Relaxed structures from a DFT study of an adlayer of iPr-dad on Al-terminated NiAl(100)

They can include metastable forms and reference structures, such as a clean host or a free molecule. Learned potentials proposed many of the starting structures, and made any amorphous part.

A slab (Al72C24H48N6Ni54), relaxed in rev-vdW-DF2 with the first 72 atoms held:
204
Lattice="12.2214 0 0 0 12.2214 0 0 0 30" pbc="T T F"
Al 2.037 0 6
Al 6.111 0 6
Al 10.184 0 6
Al 0 2.037 6
Al 4.074 2.037 6
Al 8.148 2.037 6
Al 2.037 4.074 6
Al 6.111 4.074 6
Al 10.184 4.074 6
Al 0 6.111 6
Al 4.074 6.111 6
Al 8.148 6.111 6
Al 2.037 8.148 6
Al 6.111 8.148 6
Al 10.184 8.148 6
Al 0 10.184 6
Al 4.074 10.184 6
Al 8.148 10.184 6
Ni 0 0 7.44
Ni 4.074 0 7.44
Ni 8.148 0 7.44
Ni 2.037 2.037 7.44
Ni 6.111 2.037 7.44
Ni 10.184 2.037 7.44
Ni 0 4.074 7.44
Ni 4.074 4.074 7.44
Ni 8.148 4.074 7.44
Ni 2.037 6.111 7.44
Ni 6.111 6.111 7.44
Ni 10.184 6.111 7.44
Ni 0 8.148 7.44
Ni 4.074 8.148 7.44
Ni 8.148 8.148 7.44
Ni 2.037 10.184 7.44
Ni 6.111 10.184 7.44
Ni 10.184 10.184 7.44
Al 2.037 0 8.881
Al 6.111 0 8.881
Al 10.184 0 8.881
Al 0 2.037 8.881
Al 4.074 2.037 8.881
Al 8.148 2.037 8.881
Al 2.037 4.074 8.881
Al 6.111 4.074 8.881
Al 10.184 4.074 8.881
Al 0 6.111 8.881
Al 4.074 6.111 8.881
Al 8.148 6.111 8.881
Al 2.037 8.148 8.881
Al 6.111 8.148 8.881
Al 10.184 8.148 8.881
Al 0 10.184 8.881
Al 4.074 10.184 8.881
Al 8.148 10.184 8.881
Ni 0 0 10.321
Ni 4.074 0 10.321
Ni 8.148 0 10.321
Ni 2.037 2.037 10.321
Ni 6.111 2.037 10.321
Ni 10.184 2.037 10.321
Ni 0 4.074 10.321
Ni 4.074 4.074 10.321
Ni 8.148 4.074 10.321
Ni 2.037 6.111 10.321
Ni 6.111 6.111 10.321
Ni 10.184 6.111 10.321
Ni 0 8.148 10.321
Ni 4.074 8.148 10.321
Ni 8.148 8.148 10.321
Ni 2.037 10.184 10.321
Ni 6.111 10.184 10.321
Ni 10.184 10.184 10.321
Al 4.116 2.001 11.734
Al 2.007 4.107 11.715
Al 0.029 6.11 11.749
Al 10.187 8.173 11.733
Al 2.032 12.215 11.734
Al 10.186 0.033 11.788
Al 8.166 2.052 11.791
Al 12.177 2.059 11.787
Al 6.131 4.057 11.762
Al 10.176 4.058 11.784
Al 4.086 6.121 11.763
Al 8.127 6.113 11.785
Al 6.112 8.13 11.814
Al 2.066 8.169 11.775
Al 4.081 10.145 11.786
Al 8.134 10.174 11.755
Al 12.213 10.19 11.769
Al 6.081 12.191 11.755
Ni 2.069 2.055 12.99
Ni 8.097 0.019 13.118
Ni 4.058 4.042 13.064
Ni 10.229 6.164 13.104
Ni 12.211 8.106 13.227
Ni 10.149 10.197 13.201
Ni 1.987 10.287 13.211
Ni 0.004 0.035 13.271
Ni 6.117 1.896 13.326
Ni 8.164 4.063 13.262
Ni 12.123 4.141 13.347
Ni 2.068 6.145 13.256
Ni 8.215 8.175 13.279
Ni 6.152 10.188 13.307
Ni 4.052 12.198 13.31
Ni 6.039 6.024 13.36
Ni 4.153 7.964 13.404
Ni 10.246 2.099 13.516
Al 1.99 4.069 14.437
Al 2.046 8.219 14.516
Al 4.021 10.103 14.515
Al 2.028 0.106 14.618
Al 4.035 2.067 14.583
Al 6.079 3.949 14.562
Al 8.104 6.099 14.595
Al 6.208 8.144 14.629
Al 10.202 8.15 14.598
Al 12.201 10.16 14.594
Al 8.208 10.351 14.648
Al 10.224 12.18 14.623
Al 8.141 1.966 14.682
Al 0.204 2.07 14.651
Al 10.132 4.305 14.692
Al 0.107 6.156 14.707
Al 6.023 12.122 14.721
Al 4.027 5.862 14.774
N 1.637 1.459 16.077
N 9.3 5.633 16.12
N 9.044 11.663 16.142
C 2.924 2.286 16.294
C 2.678 3.832 16.297
N 3.841 4.77 16.368
C 9.848 6.982 16.43
C 8.401 0.746 16.514
N 0.012 6.552 16.674
N 6.128 12.187 16.719
H 12.194 0.611 16.926
H 9.085 7.585 16.934
H 4.999 9.773 16.86
H 10.351 10.258 16.935
H 7.962 4.29 16.98
H 9.107 1.358 17.09
H 1.962 4.114 17.09
H 2.032 6.32 17.088
H 5.766 6.548 17.14
C 11.116 7.146 17.055
H 1.566 8.821 17.067
H 4.092 12.164 17.121
C 7.14 0.667 17.188
H 3.375 1.913 17.233
H 10.238 3.287 17.155
H 7.928 9.409 17.186
C 0.938 0.994 17.312
C 8.799 4.916 17.35
C 9.54 10.897 17.343
H 1.874 11.243 17.314
H 4.173 7.269 17.425
C 1.157 6.734 17.613
C 5.011 11.834 17.631
C 4.246 5.116 17.738
H 0.155 2.961 17.79
H 6.071 3.928 17.761
C 4.876 6.503 17.789
C 4.92 10.314 17.817
C 9.866 3.989 17.923
H 11.169 7.9 17.856
C 1.457 8.194 17.969
C 8.47 9.992 17.952
C 1.604 12.041 18.026
H 10.807 0.306 18.087
H 7.016 1.246 18.114
H 7.574 6.584 18.086
C 0.658 2.125 18.294
H 10.723 4.568 18.297
H 3.95 10.06 18.272
H 4.625 3.087 18.355
C 5.151 4.048 18.356
H 3.334 5.14 18.369
C 8.277 5.828 18.458
H 2.399 8.238 18.535
H 5.717 9.94 18.475
H 7.731 10.587 18.506
C 10.128 11.755 18.463
H 2.503 0.144 18.564
H 0.676 8.645 18.603
H 1.597 2.5 18.732
H 0.747 4.878 18.707
H 8.929 9.284 18.664
H 9.461 3.393 18.759
H 5.182 6.77 18.813
H 0.911 11.61 18.766
C 0.905 5.946 18.904
H 9.336 0.031 19.045
C 5.089 0.252 19.017
H 5.062 1.348 18.997
H 9.106 6.346 18.966
H 0.016 1.778 19.12
H 7.751 5.22 19.209
H 10.693 11.111 19.155
H 5.421 4.296 19.397
H 0.013 6.339 19.42
H 6.001 12.157 19.55
H 1.76 6.048 19.59
H 4.236 12.126 19.616

A slab (Al72C24H48N6Ni54), relaxed in rev-vdW-DF2 with the first 72 atoms held:
204
Lattice="12.2214 0 0 0 12.2214 0 0 0 30" pbc="T T F"
Al 2.037 0 6
Al 6.111 0 6
Al 10.184 0 6
Al 0 2.037 6
Al 4.074 2.037 6
Al 8.148 2.037 6
Al 2.037 4.074 6
Al 6.111 4.074 6
Al 10.184 4.074 6
Al 0 6.111 6
Al 4.074 6.111 6
Al 8.148 6.111 6
Al 2.037 8.148 6
Al 6.111 8.148 6
Al 10.184 8.148 6
Al 0 10.184 6
Al 4.074 10.184 6
Al 8.148 10.184 6
Ni 0 0 7.44
Ni 4.074 0 7.44
Ni 8.148 0 7.44
Ni 2.037 2.037 7.44
Ni 6.111 2.037 7.44
Ni 10.184 2.037 7.44
Ni 0 4.074 7.44
Ni 4.074 4.074 7.44
Ni 8.148 4.074 7.44
Ni 2.037 6.111 7.44
Ni 6.111 6.111 7.44
Ni 10.184 6.111 7.44
Ni 0 8.148 7.44
Ni 4.074 8.148 7.44
Ni 8.148 8.148 7.44
Ni 2.037 10.184 7.44
Ni 6.111 10.184 7.44
Ni 10.184 10.184 7.44
Al 2.037 0 8.881
Al 6.111 0 8.881
Al 10.184 0 8.881
Al 0 2.037 8.881
Al 4.074 2.037 8.881
Al 8.148 2.037 8.881
Al 2.037 4.074 8.881
Al 6.111 4.074 8.881
Al 10.184 4.074 8.881
Al 0 6.111 8.881
Al 4.074 6.111 8.881
Al 8.148 6.111 8.881
Al 2.037 8.148 8.881
Al 6.111 8.148 8.881
Al 10.184 8.148 8.881
Al 0 10.184 8.881
Al 4.074 10.184 8.881
Al 8.148 10.184 8.881
Ni 0 0 10.321
Ni 4.074 0 10.321
Ni 8.148 0 10.321
Ni 2.037 2.037 10.321
Ni 6.111 2.037 10.321
Ni 10.184 2.037 10.321
Ni 0 4.074 10.321
Ni 4.074 4.074 10.321
Ni 8.148 4.074 10.321
Ni 2.037 6.111 10.321
Ni 6.111 6.111 10.321
Ni 10.184 6.111 10.321
Ni 0 8.148 10.321
Ni 4.074 8.148 10.321
Ni 8.148 8.148 10.321
Ni 2.037 10.184 10.321
Ni 6.111 10.184 10.321
Ni 10.184 10.184 10.321
Al 4.116 2.001 11.734
Al 2.007 4.107 11.715
Al 0.029 6.11 11.749
Al 10.187 8.173 11.733
Al 2.033 12.215 11.734
Al 10.186 0.033 11.788
Al 8.166 2.052 11.791
Al 12.177 2.059 11.787
Al 6.131 4.057 11.762
Al 10.175 4.058 11.784
Al 4.086 6.121 11.763
Al 8.128 6.113 11.784
Al 6.112 8.13 11.814
Al 2.066 8.17 11.774
Al 4.081 10.145 11.786
Al 8.134 10.174 11.755
Al 12.213 10.191 11.769
Al 6.081 12.191 11.755
Ni 2.069 2.055 12.99
Ni 8.097 0.019 13.118
Ni 4.058 4.042 13.064
Ni 10.229 6.163 13.104
Ni 12.211 8.106 13.227
Ni 10.148 10.197 13.2
Ni 1.986 10.287 13.212
Ni 0.004 0.035 13.271
Ni 6.117 1.896 13.326
Ni 8.163 4.063 13.262
Ni 12.122 4.141 13.347
Ni 2.068 6.145 13.256
Ni 8.215 8.175 13.279
Ni 6.151 10.188 13.308
Ni 4.053 12.198 13.31
Ni 6.039 6.023 13.36
Ni 4.153 7.963 13.405
Ni 10.246 2.097 13.515
Al 1.99 4.069 14.437
Al 2.046 8.219 14.515
Al 4.021 10.103 14.515
Al 2.029 0.107 14.617
Al 4.035 2.068 14.583
Al 6.079 3.949 14.562
Al 8.104 6.099 14.595
Al 6.208 8.143 14.629
Al 10.202 8.149 14.598
Al 12.201 10.16 14.594
Al 8.207 10.35 14.648
Al 10.224 12.179 14.623
Al 8.141 1.965 14.683
Al 0.204 2.07 14.65
Al 10.131 4.304 14.691
Al 0.107 6.155 14.706
Al 6.023 12.123 14.722
Al 4.026 5.862 14.774
N 1.637 1.459 16.077
N 9.299 5.631 16.119
N 9.044 11.661 16.142
C 2.924 2.286 16.294
C 2.676 3.832 16.297
N 3.838 4.772 16.368
C 9.847 6.98 16.429
C 8.402 0.745 16.513
N 0.012 6.551 16.673
N 6.128 12.188 16.72
H 12.193 0.611 16.925
H 9.085 7.584 16.933
H 4.996 9.775 16.86
H 10.351 10.257 16.934
H 7.962 4.287 16.98
H 9.109 1.356 17.09
H 1.959 4.114 17.089
H 2.031 6.321 17.088
H 5.763 6.549 17.14
C 11.115 7.144 17.054
H 1.567 8.821 17.065
H 4.093 12.167 17.124
C 7.142 0.667 17.188
H 3.374 1.914 17.233
H 10.239 3.286 17.154
H 7.929 9.406 17.187
C 0.938 0.992 17.312
C 8.799 4.913 17.349
C 9.54 10.895 17.343
H 1.873 11.241 17.31
H 4.17 7.269 17.425
C 1.156 6.735 17.612
C 5.012 11.836 17.632
C 4.245 5.116 17.738
H 0.155 2.959 17.792
H 6.072 3.931 17.757
C 4.873 6.503 17.789
C 4.919 10.316 17.817
C 9.867 3.987 17.922
H 11.167 7.899 17.854
C 1.455 8.196 17.967
C 8.47 9.99 17.953
C 1.604 12.039 18.023
H 10.807 0.304 18.087
H 7.02 1.244 18.116
H 7.572 6.58 18.084
C 0.659 2.123 18.295
H 4.628 3.086 18.35
H 10.723 4.566 18.296
H 3.949 10.063 18.273
C 5.152 4.048 18.353
H 3.333 5.138 18.369
C 8.276 5.826 18.457
H 2.395 8.241 18.536
H 5.717 9.94 18.474
H 7.73 10.586 18.505
C 10.129 11.753 18.462
H 2.503 0.14 18.561
H 0.672 8.648 18.598
H 1.598 2.497 18.732
H 0.745 4.88 18.707
H 8.928 9.284 18.666
H 9.462 3.39 18.757
H 5.179 6.77 18.814
H 0.912 11.606 18.764
C 0.904 5.948 18.903
H 9.337 0.029 19.045
C 5.091 0.252 19.019
H 5.066 1.348 19.001
H 9.104 6.345 18.965
H 0.018 1.775 19.121
H 7.751 5.217 19.208
H 10.694 11.109 19.155
H 5.422 4.295 19.394
H 0.013 6.342 19.42
H 1.759 6.049 19.589
H 4.237 12.127 19.618
H 6.002 12.155 19.551

A slab (Al72C32H64N8Ni54), relaxed in rev-vdW-DF2 with the first 72 atoms held:
230
Lattice="12.2214 0 0 0 12.2214 0 0 0 30" pbc="T T F"
Al 2.037 0 6
Al 6.111 0 6
Al 10.184 0 6
Al 0 2.037 6
Al 4.074 2.037 6
Al 8.148 2.037 6
Al 2.037 4.074 6
Al 6.111 4.074 6
Al 10.184 4.074 6
Al 0 6.111 6
Al 4.074 6.111 6
Al 8.148 6.111 6
Al 2.037 8.148 6
Al 6.111 8.148 6
Al 10.184 8.148 6
Al 0 10.184 6
Al 4.074 10.184 6
Al 8.148 10.184 6
Ni 0 0 7.44
Ni 4.074 0 7.44
Ni 8.148 0 7.44
Ni 2.037 2.037 7.44
Ni 6.111 2.037 7.44
Ni 10.184 2.037 7.44
Ni 0 4.074 7.44
Ni 4.074 4.074 7.44
Ni 8.148 4.074 7.44
Ni 2.037 6.111 7.44
Ni 6.111 6.111 7.44
Ni 10.184 6.111 7.44
Ni 0 8.148 7.44
Ni 4.074 8.148 7.44
Ni 8.148 8.148 7.44
Ni 2.037 10.184 7.44
Ni 6.111 10.184 7.44
Ni 10.184 10.184 7.44
Al 2.037 0 8.881
Al 6.111 0 8.881
Al 10.184 0 8.881
Al 0 2.037 8.881
Al 4.074 2.037 8.881
Al 8.148 2.037 8.881
Al 2.037 4.074 8.881
Al 6.111 4.074 8.881
Al 10.184 4.074 8.881
Al 0 6.111 8.881
Al 4.074 6.111 8.881
Al 8.148 6.111 8.881
Al 2.037 8.148 8.881
Al 6.111 8.148 8.881
Al 10.184 8.148 8.881
Al 0 10.184 8.881
Al 4.074 10.184 8.881
Al 8.148 10.184 8.881
Ni 0 0 10.321
Ni 4.074 0 10.321
Ni 8.148 0 10.321
Ni 2.037 2.037 10.321
Ni 6.111 2.037 10.321
Ni 10.184 2.037 10.321
Ni 0 4.074 10.321
Ni 4.074 4.074 10.321
Ni 8.148 4.074 10.321
Ni 2.037 6.111 10.321
Ni 6.111 6.111 10.321
Ni 10.184 6.111 10.321
Ni 0 8.148 10.321
Ni 4.074 8.148 10.321
Ni 8.148 8.148 10.321
Ni 2.037 10.184 10.321
Ni 6.111 10.184 10.321
Ni 10.184 10.184 10.321
Al 10.228 0.015 11.749
Al 6.129 4.108 11.738
Al 10.174 4.058 11.744
Al 12.218 6.114 11.748
Al 10.185 8.126 11.729
Al 0.059 10.238 11.748
Al 8.144 10.168 11.716
Al 2.018 0.005 11.808
Al 6.079 0.004 11.758
Al 4.038 2.001 11.759
Al 12.214 2.004 11.805
Al 8.153 2.068 11.771
Al 2.021 4.04 11.754
Al 4.106 6.128 11.755
Al 8.118 6.108 11.776
Al 6.086 8.134 11.794
Al 2.068 8.174 11.772
Al 4.058 10.168 11.807
Ni 4.114 4.059 13.091
Ni 2.114 6.078 13.143
Ni 10.275 10.179 13.058
Ni 8.192 12.203 13.081
Ni 6.05 2.181 13.217
Ni 8.111 8.123 13.196
Ni 12.202 8.308 13.217
Ni 10.248 1.921 13.342
Ni 12.189 4.012 13.287
Ni 8.044 4.162 13.325
Ni 10.117 6.108 13.261
Ni 6.12 10.15 13.287
Ni 3.972 12.217 13.345
Ni 1.928 1.976 13.362
Ni 6.106 6.099 13.389
Ni 4.206 7.973 13.439
Ni 1.98 10.282 13.369
Ni 0.044 12.219 13.495
Al 10.113 4.038 14.425
Al 0.011 6.215 14.431
Al 8.17 10.234 14.447
Al 6.109 0.085 14.469
Al 8.126 1.964 14.506
Al 1.991 4.102 14.534
Al 2.056 8.111 14.469
Al 10.145 8.209 14.512
Al 4.027 2.11 14.55
Al 4.081 10.113 14.553
Al 10.129 12.035 14.628
Al 4.001 5.856 14.702
Al 6.164 4.082 14.782
Al 8.191 6.186 14.763
Al 6.23 8.15 14.797
Al 0.046 10.191 14.797
Al 2.114 0.031 14.934
Al 12.144 1.999 14.87
N 9.248 10.803 15.999
H 11.22 4.303 16.109
N 3.081 4.562 16.129
C 9.633 9.416 16.313
C 3.594 3.209 16.398
H 9.391 4.202 16.357
N 6.819 7.866 16.578
H 8.766 8.85 16.666
N 11.984 9.768 16.71
N 2.332 0.205 16.831
N 11.756 1.964 16.761
H 2.83 2.547 16.831
N 5.956 3.736 16.753
C 10.398 4.051 16.804
H 0.427 5.36 16.752
C 7.676 6.68 16.786
H 4.08 7.358 16.759
H 2.017 8.025 16.804
H 6.55 11.582 16.787
H 8.726 0.353 16.908
C 10.852 9.107 16.933
H 4.413 0.223 16.964
H 9.66 2.065 16.992
C 4.856 3.03 16.99
H 7.071 5.776 16.975
H 7.175 1.445 17.14
H 3.703 10.028 17.199
C 8.692 11.513 17.203
C 10.554 2.631 17.338
H 0.821 3.707 17.323
H 2.559 6.201 17.294
H 7.926 3.937 17.432
C 2.463 5.121 17.397
H 5.44 9.141 17.363
H 7.16 10.034 17.388
C 0.998 4.78 17.498
H 1.581 10.261 17.492
C 7.26 11.117 17.498
H 10.427 4.833 17.576
H 5.089 6.15 17.595
C 4.705 7.177 17.65
H 10.855 8.245 17.621
C 3.568 12.173 17.626
C 1.261 0.37 17.699
C 0.111 1.091 17.662
H 4.939 2.194 17.685
H 0.596 7.383 17.657
C 1.381 8.149 17.699
C 5.85 8.166 17.653
C 0.798 9.546 17.743
C 6.995 3.493 17.803
C 8.568 6.906 17.953
C 7.21 2.011 18.08
C 3.782 10.722 18.053
H 8.713 7.979 18.172
H 10.597 11.568 18.219
C 9.551 11.343 18.445
H 0.601 5.033 18.49
H 4.071 7.269 18.544
H 4.781 10.627 18.499
H 6.96 11.411 18.516
H 11.775 0.953 18.584
H 8.177 1.853 18.568
H 2.011 7.959 18.582
C 3.116 4.71 18.719
H 4.205 4.746 18.705
H 1.366 12.073 18.654
H 6.449 1.605 18.762
H 3.288 1.803 18.812
N 9.057 6.066 18.799
H 9.486 10.317 18.843
H 3.059 10.413 18.823
C 3.65 0.776 18.929
C 10.501 2.728 18.874
H 2.796 3.702 19.022
H 6.464 5.244 19.028
H 9.722 3.456 19.144
C 6.639 4.167 19.13
C 6.353 8.303 19.102
H 7.208 8.982 19.218
C 0.301 9.812 19.172
H 9.195 12.023 19.235
H 4.69 0.795 19.29
H 11.459 3.101 19.268
H 11.712 6.61 19.3
H 12.062 10.798 19.281
H 10.269 1.782 19.379
H 2.768 5.406 19.501
H 6.629 7.329 19.528
H 11.794 9.052 19.494
H 5.746 3.693 19.567
H 3.054 0.314 19.729
H 5.526 8.7 19.713
H 7.473 4.034 19.832
H 9.588 7.771 19.945
H 1.154 9.753 19.867
C 9.652 6.658 20.003
C 11.121 6.278 20.163
H 11.231 5.188 20.262
H 11.544 6.748 21.065
C 8.864 6.205 21.237
H 7.8 6.467 21.157
H 8.942 5.114 21.36
H 9.269 6.682 22.142

A slab (Al72C32H64N8Ni54), relaxed in rev-vdW-DF2 with the first 72 atoms held:
230
Lattice="12.2214 0 0 0 12.2214 0 0 0 30" pbc="T T F"
Al 2.037 0 6
Al 6.111 0 6
Al 10.184 0 6
Al 0 2.037 6
Al 4.074 2.037 6
Al 8.148 2.037 6
Al 2.037 4.074 6
Al 6.111 4.074 6
Al 10.184 4.074 6
Al 0 6.111 6
Al 4.074 6.111 6
Al 8.148 6.111 6
Al 2.037 8.148 6
Al 6.111 8.148 6
Al 10.184 8.148 6
Al 0 10.184 6
Al 4.074 10.184 6
Al 8.148 10.184 6
Ni 0 0 7.44
Ni 4.074 0 7.44
Ni 8.148 0 7.44
Ni 2.037 2.037 7.44
Ni 6.111 2.037 7.44
Ni 10.184 2.037 7.44
Ni 0 4.074 7.44
Ni 4.074 4.074 7.44
Ni 8.148 4.074 7.44
Ni 2.037 6.111 7.44
Ni 6.111 6.111 7.44
Ni 10.184 6.111 7.44
Ni 0 8.148 7.44
Ni 4.074 8.148 7.44
Ni 8.148 8.148 7.44
Ni 2.037 10.184 7.44
Ni 6.111 10.184 7.44
Ni 10.184 10.184 7.44
Al 2.037 0 8.881
Al 6.111 0 8.881
Al 10.184 0 8.881
Al 0 2.037 8.881
Al 4.074 2.037 8.881
Al 8.148 2.037 8.881
Al 2.037 4.074 8.881
Al 6.111 4.074 8.881
Al 10.184 4.074 8.881
Al 0 6.111 8.881
Al 4.074 6.111 8.881
Al 8.148 6.111 8.881
Al 2.037 8.148 8.881
Al 6.111 8.148 8.881
Al 10.184 8.148 8.881
Al 0 10.184 8.881
Al 4.074 10.184 8.881
Al 8.148 10.184 8.881
Ni 0 0 10.321
Ni 4.074 0 10.321
Ni 8.148 0 10.321
Ni 2.037 2.037 10.321
Ni 6.111 2.037 10.321
Ni 10.184 2.037 10.321
Ni 0 4.074 10.321
Ni 4.074 4.074 10.321
Ni 8.148 4.074 10.321
Ni 2.037 6.111 10.321
Ni 6.111 6.111 10.321
Ni 10.184 6.111 10.321
Ni 0 8.148 10.321
Ni 4.074 8.148 10.321
Ni 8.148 8.148 10.321
Ni 2.037 10.184 10.321
Ni 6.111 10.184 10.321
Ni 10.184 10.184 10.321
Al 6.095 0.002 11.744
Al 4.07 2.008 11.734
Al 2.022 4.058 11.733
Al 6.154 4.107 11.735
Al 4.091 6.126 11.747
Al 10.174 8.119 11.733
Al 0.032 10.213 11.736
Al 8.138 10.179 11.726
Al 10.209 0.03 11.762
Al 12.2 2.027 11.8
Al 8.182 2.069 11.773
Al 10.18 4.048 11.821
Al 8.134 6.108 11.781
Al 12.2 6.102 11.762
Al 6.086 8.142 11.782
Al 2.056 8.166 11.778
Al 4.057 10.156 11.803
Al 2.015 12.211 11.777
Ni 4.141 4.054 13.057
Ni 2.072 6.078 13.141
Ni 10.244 10.175 13.075
Ni 8.182 12.215 13.136
Ni 2.009 2.007 13.205
Ni 6.098 2.163 13.216
Ni 8.097 8.138 13.192
Ni 12.179 8.257 13.212
Ni 12.211 4.027 13.339
Ni 8.1 4.167 13.334
Ni 6.092 6.123 13.341
Ni 10.116 6.106 13.31
Ni 1.967 10.235 13.31
Ni 6.088 10.173 13.287
Ni 4.017 12.208 13.261
Ni 4.157 8.016 13.373
Ni 12.21 12.212 13.363
Ni 10.325 1.905 13.456
Al 6.097 0.084 14.456
Al 8.171 2.007 14.492
Al 4.046 2.088 14.54
Al 2.063 4.077 14.497
Al 12.219 6.187 14.484
Al 2.04 8.093 14.521
Al 10.126 8.213 14.523
Al 8.145 10.212 14.481
Al 10.16 4.044 14.626
Al 4.038 10.14 14.601
Al 2.082 0.023 14.711
Al 6.154 4.101 14.706
Al 4.007 5.884 14.658
Al 0.032 10.176 14.732
Al 10.113 12 14.678
Al 0.126 2.022 14.837
Al 8.154 6.191 14.758
Al 6.165 8.181 14.763
N 3.14 4.583 16.065
N 9.184 10.747 16.077
C 3.667 3.22 16.351
C 9.66 9.381 16.355
N 0.74 1.742 16.619
N 6.72 7.989 16.559
C 1.531 0.512 16.669
N 6.019 3.759 16.656
H 0.403 5.54 16.749
C 7.535 6.767 16.687
H 8.839 8.772 16.744
N 12.04 9.78 16.684
H 0.877 11.839 16.747
H 6.543 12.024 16.727
H 10.247 1.235 16.835
H 3.934 7.548 16.762
H 7.856 1.774 16.902
H 2.901 2.62 16.857
H 6.893 5.885 16.86
C 10.914 9.102 16.922
H 6.726 10.257 16.922
C 4.933 3.075 16.974
H 0.85 3.837 17.016
H 1.153 7.476 17.084
H 2.622 6.237 17.215
H 1.822 9.915 17.224
H 8.782 0.189 17.262
H 7.972 4.242 17.253
C 2.491 5.16 17.314
C 7.024 11.226 17.329
C 8.539 11.351 17.319
C 1.009 4.856 17.375
H 4.963 6.254 17.447
H 5.316 9.248 17.428
C 2.619 0.254 17.635
H 11.569 2.962 17.566
C 7.127 3.662 17.65
C 4.596 7.278 17.602
H 10.957 8.209 17.562
C 5.749 8.252 17.649
H 2.953 11.419 17.561
H 11.245 12.176 17.575
C 10.882 0.983 17.701
C 12.024 1.968 17.747
C 0.896 9.535 17.684
H 4.991 2.308 17.755
C 8.563 6.812 17.759
C 7.621 2.248 17.872
C 1.114 8.067 18.009
N 9.346 5.846 18.076
H 8.607 7.765 18.312
H 6.621 11.325 18.349
H 6.891 1.613 18.395
H 0.628 4.933 18.404
N 3.159 1.046 18.487
H 8.541 2.278 18.472
H 4.006 7.293 18.53
H 2.065 7.958 18.547
H 10.267 1.027 18.611
C 3.129 4.712 18.632
C 9.102 10.834 18.644
H 4.21 4.863 18.657
H 0.328 7.658 18.66
H 10.193 10.859 18.68
H 2.926 3.65 18.832
H 11.266 6.119 18.76
H 4.295 10.661 18.843
H 6.37 5.291 18.91
H 8.777 9.807 18.852
H 0.507 11.349 18.873
H 5.166 0.812 19.018
C 6.715 4.254 19
C 0.617 10.268 18.999
C 6.292 8.308 19.082
C 0.407 2.001 19.154
H 1.23 2.716 19.238
C 10.264 5.996 19.21
H 7.089 9.05 19.21
H 10.336 3.833 19.301
C 4.17 0.561 19.436
H 6.671 7.331 19.416
H 0.801 1.021 19.451
H 5.914 3.655 19.46
H 2.69 5.307 19.45
H 11.921 9.871 19.461
H 8.722 11.474 19.458
H 7.577 4.243 19.679
H 10.131 8.152 19.689
H 1.441 10.085 19.704
C 4.178 11.284 19.742
H 5.469 8.585 19.759
H 11.842 2.276 19.873
C 10.299 4.683 19.995
C 10.023 7.168 20.167
H 3.247 10.991 20.25
H 5.018 11.049 20.414
H 4.05 2.443 20.528
H 9.404 4.579 20.627
H 9.014 7.113 20.607
C 4.01 1.363 20.731
H 11.181 4.641 20.652
H 10.754 7.123 20.989
H 3.034 1.145 21.193
H 4.801 1.11 21.453
